Relaxed structures from a DFT study of Ta on Hf's site next to Zr on Hf's site in HfO2 (P21/c)

They can include metastable forms, forms that only their symmetry keeps from distorting, and reference structures, such as a clean host or a free molecule. Many lattices were held, and may come from another functional. Learned potentials proposed many of the starting structures, and made any amorphous part.

A supercell with the defect (46 Hf, 96 O, 1 Ta and 1 Zr atoms, charge -1, net moment 2 μB), relaxed in HSE06:
144
Lattice="-4.2489 10.3633 -5.2169 4.2489 10.3633 5.2169 11.0918 -5.1816 -5.2374" pbc="T T T"
Ta 7.665 5.399 -8.913
O 6.07 6.526 -7.893
O 6.652 3.829 -7.706
O 6.664 9.037 -7.73
O 8.461 6.068 -7.067
O 8.49 0.874 -7.047
O 3.339 6.041 -7.01
O 8.488 11.248 -7.046
Hf 5.084 4.971 -6.752
Hf 5.086 10.144 -6.76
Hf 7.304 2.366 -6.318
Hf 2.185 7.555 -6.299
Hf 7.297 7.552 -6.326
O 9.016 -1.712 -6.026
O 3.902 3.457 -6.016
O 9.013 3.47 -6.029
O -1.187 8.623 -6.04
O 3.907 8.643 -6.026
O 9.02 8.648 -6.037
O 10.806 -3.907 -5.351
O 10.851 1.257 -5.351
O 10.848 6.436 -5.357
O 10.863 11.598 -5.359
O 5.739 1.255 -5.343
O 0.627 6.428 -5.333
O 5.734 6.438 -5.318
O 0.633 11.616 -5.343
O 5.741 11.624 -5.345
O 6.215 3.925 -5.109
O 1.105 9.109 -5.106
O 6.217 9.112 -5.12
O 8.052 1.714 -4.43
O 2.929 6.909 -4.41
O 8.052 6.892 -4.441
O -2.17 12.107 -4.433
O 2.936 12.081 -4.427
O 8.056 12.087 -4.436
Hf 9.765 2.81 -4.152
Hf 9.765 7.983 -4.156
Hf 9.788 -2.398 -4.14
Hf 4.649 2.808 -4.143
Hf -0.484 8.004 -4.135
Hf 4.652 7.99 -4.144
Hf -0.49 13.158 -4.146
Hf 4.65 13.171 -4.145
Zr 9.799 13.224 -4.147
Hf 6.881 0.211 -3.702
Hf 11.988 0.219 -3.713
Hf 1.753 5.399 -3.692
Hf 6.87 5.398 -3.703
Hf 11.988 5.395 -3.712
Hf 1.754 10.582 -3.699
Hf 6.885 10.589 -3.712
Hf 11.987 10.577 -3.714
Hf 6.868 15.765 -3.691
O 8.596 -0.876 -3.418
O 3.478 4.317 -3.418
O 8.586 4.306 -3.42
O -1.659 9.485 -3.417
O 3.474 9.496 -3.419
O 8.591 9.487 -3.425
O 3.474 14.669 -3.42
O 8.548 14.666 -3.386
O 5.313 1.333 -2.733
O 10.422 1.337 -2.737
O 0.191 6.521 -2.723
O 5.307 6.519 -2.724
O 10.419 6.511 -2.743
O 0.194 11.7 -2.726
O 5.311 11.696 -2.736
O 10.432 11.683 -2.735
O 5.296 16.882 -2.731
O 5.788 -1.337 -2.504
O 0.672 3.841 -2.494
O 5.785 3.849 -2.504
O 10.897 3.848 -2.51
O 0.664 9.036 -2.498
O 5.786 9.028 -2.511
O 10.898 9.021 -2.51
O 0.672 14.211 -2.493
O 5.772 14.206 -2.499
O 2.518 0.869 -1.831
O 7.618 0.871 -1.817
O 2.498 6.055 -1.808
O 7.618 6.055 -1.822
O 12.734 6.06 -1.834
O 2.506 11.24 -1.817
O 7.618 11.234 -1.822
O 2.502 16.403 -1.82
Hf -0.922 10.151 -1.552
Hf 4.22 -0.222 -1.533
Hf -0.891 4.954 -1.521
Hf 4.217 4.966 -1.53
Hf 9.334 4.965 -1.539
Hf 4.221 10.149 -1.54
Hf 9.338 10.147 -1.543
Hf -0.893 15.327 -1.525
Hf 4.213 15.327 -1.529
Hf 1.339 2.346 -1.061
Hf 6.438 2.376 -1.092
Hf 11.563 2.378 -1.09
Hf 1.318 7.562 -1.088
Hf 6.441 7.557 -1.094
Hf 11.563 7.553 -1.094
Hf 1.323 12.736 -1.087
Hf 6.444 12.739 -1.091
Hf 1.322 17.921 -1.093
O 3.047 3.465 -0.818
O 8.157 3.463 -0.812
O 13.251 3.503 -0.81
O 3.041 8.65 -0.81
O 8.158 8.643 -0.817
O 3.043 13.822 -0.8
O 4.872 6.441 -0.12
O 9.982 6.44 -0.131
O 4.875 11.617 -0.123
O 0.284 19.428 0.044
O 0.242 3.929 0.117
O 5.355 3.927 0.101
O 10.46 3.93 0.105
O 0.235 9.106 0.112
O 5.355 9.107 0.093
O 10.464 9.108 0.1
O 0.242 14.276 0.119
O 5.351 14.282 0.114
O 2.066 6.909 0.795
O 7.181 6.899 0.789
O 12.287 6.9 0.793
O 2.073 12.073 0.795
O 7.184 12.08 0.79
O 2.074 17.247 0.789
Hf 3.787 7.991 1.073
Hf 8.901 7.986 1.069
Hf 3.789 13.166 1.086
Hf 6.004 5.391 1.52
Hf 6.011 10.575 1.514
O 2.62 4.331 1.801
O 2.61 9.486 1.811
O 7.731 9.491 1.79
O 2.609 14.661 1.812
O 4.441 6.52 2.486
O 4.448 11.688 2.493
O 4.929 9.028 2.689
Hf 3.371 10.149 3.694
